[DFT (PBEsol)] WC-type niobium nitride, (11-20) slab, 10.3 Å slab: vacuum work function = 4.12 eV [measured: NbN (phase not stated): work function 3.92 eV]
[DFT (PBE)] WMoIn2As2 (space group C2/m), (100) surface, 18.7 Å film: vacuum work function = 4.02 eV
[PBE+D3(BJ)] SnCuO2 (space group P4mm), nanosheet, 3L (remark: doubtful): vacuum work function = 4.91 eV
[DFT (PBEsol)] PtSi, (100) film, about 11 Å thick: vacuum work function = 5.00 eV
[r2SCAN meta-GGA] NbAs (space group I41md), (100) surface, 6.9 Å film: vacuum work function = 4.65 eV
[revPBE] γ-iron, (001) slab, 14.0 Å slab (remark: not the ground state): vacuum work function = 4.51 eV [measured: Fe (γ, Fm-3m): work function 4.31 eV (thermionic)]
[RPBE] silicon-II, (001) slab, 9.8 Å slab: vacuum work function = 4.44 eV [measured: Si (Fd-3m): work function 4.8 eV (single crystal, (001) face, clean 2x1 reconstructed surface, doping below 1e18 cm-3, photoemission yield spectroscopy)]
[r2SCAN+SOC] cubic zirconium nitride, (001) slab, 9.1 Å slab: vacuum work function = 1.92 eV [measured: ZrN (Fm-3m): work function 3.9 eV]
[r2SCAN meta-GGA] PtRuGeSi (space group P21), (001) slab, 4.9 Å slab: vacuum work function = 4.53 eV
[DFT (PBEsol)] FeCo4 (space group I4/mmm), (110) surface, 5.2 Å film: vacuum work function = 4.76 eV
[DFT (PBE)] Al4CuRh (space group I422), (100) slab, 8.9 Å slab: vacuum work function = 4.26 eV
[DFT (PBEsol)] TiCrC2 (space group R-3m), (11-20) surface, 8.8 Å film (remark: doubtful): vacuum work function = 4.46 eV
[DFT (PBEsol)] Hf3C2N (space group Immm), (001) slab, 9.7 Å slab: vacuum work function = 3.90 eV
[DFT (PBE)] GaScS3 (space group P3m1), nanosheet, 3L (remark: doubtful): vacuum work function = 7.13 eV
[DFT (PBEsol)] CdO, (110) film, about 8 Å thick, with Hg for the outermost Cd (remark: doubtful): vacuum work function = 5.44 eV
[DFT (PBEsol)] L10 NiFe (space group P4/mmm), (110) surface, 5.3 Å film: vacuum work function = 4.45 eV
[DFT (PBEsol)] Sn2TiSe6, I_Se (next to 3 Sn) in a sheet, substituted fraction x = 1/18 (remark: doubtful): vacuum work function = 5.58 eV
[PW91] VSe2, As substituting for Se in a sheet, 12.5% As (remark: doubtful): vacuum work function = 5.30 eV
[PBEsol+D3] BiSbTe3, Sn substituting for Sb in a sheet, 1 in 4: vacuum work function = 4.96 eV
[rev-vdW-DF2] MnNiAl2 (space group P4/mmm), (110) surface, 5.9 Å film: vacuum work function = 4.88 eV
[DFT (PBE)] MoWN2 (space group I4mm), (110) slab, 4.0 Å slab: vacuum work function = 3.62 eV
[DFT-LDA] Pb3S2Se (space group P-3m1), (11-20) slab, 6.3 Å slab: vacuum work function = 4.40 eV
[PBE+D3(BJ)] MgPb (space group Pmma), (100) surface, 16.0 Å film (remark: doubtful: the cells may differ in a second way, such as a distortion that only some of them made, so their differences needn't come from the stated change): vacuum work function = 3.87 eV
[PBE+D3(BJ)] Au3In2Ga4 (space group P-3m1), (0001) surface, 10.8 Å film: vacuum work function = 3.96 eV